Calculated properties

DD-PBE0 gives V_O in a-In-Ga-Zn-O (In:Ga:Zn = 1:1:4) (Fermi level at the conduction band minimum, against ½O2) (remark: a learned potential made the glass; not checked against measurements) a standard deviation across samples of the minimum formation energy plus long-range diffusion barrier, charge +2 of 0.17 eV.
r²SCAN+rVV10 gives H2O adsorbed on a full inhibitor layer of trimethoxy(propyl)silane (bound by Si(nPr)(OMe)3 → SiC5H13O2* + CH2O* + ½ H2; 2.0 per nm²) on clean W(110) (1.48 nm² cell) (remark: the reference surface relaxed to a lower form) a change in the cell's dipole moment on adsorption (positive if its positive end points outward) of 0.10 e Å, a ΔWF upon adsorption of -0.12 eV, a ΔZPE for adsorption of 0.13 eV and an entropy change on adsorption (harmonic approximation, 250 °C, 1 bar) of -163 J/(mol K).
scalar-relativistic LDA predicts that a two-atom system of uncharged Kr and Pt in free space (lowest electronic state found, spin-unrestricted) (remark: unlike r2SCAN's) has a Nα − Nβ at R = 2.6 Å of 0.00.
PBEsol on r²SCAN+rVV10 geometries gives B1 MgO with 2 substitutional Be on the Mg sublattice per 16-formula-unit supercell (one quasi-random cell, (111) film clamped to the lattice of TiN, space group P1, pseudocubic axes a ≤ b ≤ c) (remark: not checked against measurements) a mean Z*aa(Be) of 1.89 e, a mean beryllium dynamical effective charge along the b axis of 1.89 e, an average Born effective charge of Be along the c axis of 1.94 e, a mean Z*aa(Mg) of 1.97 e, a mean magnesium dynamical effective charge along the b axis of 1.97 e and an average Born effective charge of Mg along the c axis of 1.97 e.
LC-ωPBE-D3(BJ)/SMD//B3LYP-D4 with no outer waters gives the aqueous conversion of [Fe(C3H4N2)(H2O)5]²⁺ (octahedral, quintet, ligand bound by 1 ring N, protonated at ring N) to [Fe(C3H4N2)(H2O)4]²⁺ (trigonal bipyramidal, quintet, ligand bound by 1 ring N, protonated at ring N) (balanced by liquid water; ligand, in any protonation state: pyrazole) (remark: not checked against measurements) a standard Gibbs energy difference (products − reactants) at 25 °C of 8.7 kJ/mol.
rev-vdW-DF2 predicts that C2H5* → CH3CH* + H* on the Si-terminated tetragonal MoSi2(112) surface (remark: this method missed its lab check; the barrier may be too low, as DFT didn't follow the whole path) has a reaction barrier measured from the adsorbed reactant of 1.47 eV.
r²SCAN with semicore states gives an In atom (bonded to 6 O at 2.10 to 2.29 Å) in amorphous mixed oxide of indium, gallium and zinc in the atomic proportions 1:2:1 (defect-free, quenched sample 3) (remark: such values missed their lab check, which had only other elements; a learned potential made the glass) a ¹¹⁵In NMR quadrupolar coupling parameter C_Q of 102 MHz.
rev-vdW-DF2 with spin-orbit coupling gives a bilayer van der Waals heterostructure of HfSe2 on ZrSe2 in the antiparallel AbC BaC configuration (sites lettered from the bottom, anions in capitals, strained to a common lattice) (remark: not checked against measurements; rough, as the gap is nearly or fully closed) a valence band maximum at the Γ point with respect to the top-surface vacuum level of -5.511 eV, a share of the VBM partial charge density in layer 1 from the bottom of 22 %, a share of the VBM partial charge density in layer 2 from the bottom of 78 %, a CBM energy at the M point referenced to the top-surface vacuum level of -5.403 eV, a wavefunction weight on layer 1 from the bottom at the conduction band edge Ec of 98 % and a wavefunction weight on layer 2 from the bottom at the conduction band edge Ec of 2 %.
transition-state theory on r²SCAN+rVV10 gives the reaction Si-CH3 + NH3 → Si-NH2 + CH4 of one molecule with one Si-CH3 bond in porous organosilicate glass (SiCOH) with a CH3:Si ratio of 2:3 (Si27C18O45H54 model) (at one 1.83 Å bond picked as typical, with the attacked Si bonded to 3 O and 1 C, and the leaving C to 3 H and 1 Si at angles of 110°, 110° and 112° to the bond) (remark: not checked against measurements; the glass is a bond-switching model; no tunnelling or back reaction) a log10(A/s⁻¹) at 25 °C (ZPE term included in A) of 13.3, a log10 rate coefficient (s⁻¹, molecule already at the bond, 400 °C) of -5.5, a log10(r/s⁻¹) for the per-bond rate r at 400 °C and an equilibrium gas pressure of 1 bar of -8.9, a log10(A/s⁻¹) at 400 °C (ZPE term included in A) of 12.0, a log10 rate coefficient (s⁻¹, molecule already at the bond, 900 °C) of 1.6 and a log10(r/s⁻¹) for the per-bond rate r at 900 °C and an equilibrium gas pressure of 1 bar of -2.4.
HSE06//r²SCAN+rVV10 predicts that the reaction HCl(g) → HCl(surface, split or whole) on initially bare rutile TiO2(110), after adsorbing 3.5 HCl per nm² (1.15 nm² cell) (remark: not checked against measurements; a rebuilt layer, which a real surface needn't reach; sensitive to the slab's thickness) has a cumulative average reaction energy up to this coverage, starting from zero of -1.00 eV and a coverage-averaged reaction energy, 2.6 nm⁻² → this coverage of -0.83 eV.
r²SCAN+rVV10 gives pseudomorphic W on Rh(100) (1 monolayer) an electronic work function (EWF) of 5.28 eV, a shortest distance between the first layer and substrate Rh atoms of 2.69 Å, a Bader charge per atom in the first layer of 0.34 e, a magnitude of the Hirshfeld spin moment per top-layer atom of 0.00 μB and a d-band center of the topmost atomic layer (EF = 0) of -0.14 eV.
PW6B95-D3(BJ)//ωB97X-D3(BJ) predicts that the ligand-exchange reaction Si(CH3)3(N(CH3)2) + Zn(C2H5)2 → Si(CH2CH3)(CH3)2(N(CH3)2) + Zn(C2H5)(CH3) in the gas phase (remark: not checked against measurements) has a Δ‡H at 298 K (singlet PES, referenced to separated reactants) of 140.8 kJ/mol.